Simulation summary

Within MACE-MPA-0 (machine-learned potential), the (11-20) face of trigonal Zn2MgO3 (space group P3m1, #156) (8.1 Å thick) is found to have a surface energy σ of 1.08 J/m^2.
The (110) surface of cubic BAs (space group F-43m) (8.5 Å film) was studied in PBE, where its surface energy σ equals 1.48 J/m^2.
The (11-20) face of rhombohedral Al2CuAg (space group R3m, #160) (4.3 Å thick) was studied in PBE, where its surface energy σ equals 1.02 J/m^2.
Within PET-OMat-S (machine-learned potential), the (001) face of rutile IrO2 (7.9 Å thick) is found to have a surface energy σ of 2.29 J/m^2.
Within MACE-MPA-0 (machine-learned potential), the (110) face of cubic ScNaCs2I6 (space group Fm-3m, #225) (16.8 Å thick) is found to have a surface energy σ of 0.09 J/m^2.
Within PET-OMat-S (machine-learned potential), the (010) face of orthorhombic ordered Hf0.5Ti0.5Ge (space group Amm2, #38) (3.8 Å thick) is found to have a surface energy σ of 1.58 J/m^2.
Within r2SCAN, the (100) face of tetragonal ScPO4 (space group I-4, #82) (5.7 Å thick) is found to have a surface energy σ of 0.40 J/m^2.
Within PET-MAD-S 1.6 (machine-learned potential), the (100) face of tetragonal Zn2CdS2Se (space group I-4m2, #119) (5.9 Å thick) is found to have a surface energy σ of 0.50 J/m^2.
Within PBE, the (100) face of tetragonal ordered Hf0.5Ti0.5O2 (space group P-421m, #113) (4.8 Å thick) is found to have a surface energy σ of 0.81 J/m^2.
Within PBEsol, the (001) face of pyrite-type RhTe2 (9.6 Å thick) is found to have a surface energy σ of 0.59 J/m^2.
The (010) face of orthorhombic VTiSi4 (space group Amm2, #38) (8.7 Å thick) was studied in r2SCAN, where its surface energy σ equals 1.88 J/m^2.
Within LDA, the (001) face of orthorhombic AuSr2C (space group Cmcm, #63) (12.5 Å thick) (remark: doubtful: it includes the strain energy of another functional's geometry) is found to have a surface energy σ of 0.66 J/m^2.